Simulation summary

reaction Rh(CH2CHCHCH2)(Cp)* + H* → Rh(CH2CHCHCH2)* + CpH* on Rh(211) precovered with 11.2 H per nm², surface cell area 1.78 nm²
functional: harmonic transition-state theory on RPBE//rev-vdW-DF2
remark: the barrier may be too low, as DFT didn't follow the whole path; DFT didn't follow the whole path; may be too fast, as any rise to the separated fragments isn't counted
log10 of the forward rate constant in s⁻¹ (200 °C, per site at unit coverages): 6.9
log10 of the forward rate constant in s⁻¹ (300 °C, per site at unit coverages): 8.0
log10 of the forward rate constant in s⁻¹ (400 °C, per site at unit coverages): 8.8

cyclo[CCCH₂CHCCCHCH](ads) → CCH₂CHCCCHCHC(ads) on Ir(100)
functional: harmonic transition-state theory on RPBE//rev-vdW-DF2
log10 of the forward rate constant in s⁻¹ (200 °C): 1.3
log10 of the forward rate constant in s⁻¹ (300 °C): 3.5
log10 of the forward rate constant in s⁻¹ (400 °C): 5.0
log10 of the backward rate constant in s⁻¹ (300 °C): -4.0

step Ru(acac)3* → Ru(CH₃C(O)CHC(CH₂)O)(acac)2* + H* on an Ru(101̄5) slab carrying 8.9 preadsorbed H per nm², 1.69 nm² cell, acac: acetylacetonate
functional: harmonic transition-state theory on optB88-vdW//rev-vdW-DF2
remark: the same calculation in rev-vdW-DF2 missed its lab check on clean surfaces' barriers; may be too fast, as any rise to the separated fragments isn't counted
log10 of the forward rate constant in s⁻¹ (200 °C): 11.4
log10 of the forward rate constant in s⁻¹ (300 °C): 11.6
log10 of the forward rate constant in s⁻¹ (400 °C): 11.8
log10 of the reaction probability per collision from the gas (300 °C, if the layer doesn't block it): 0.0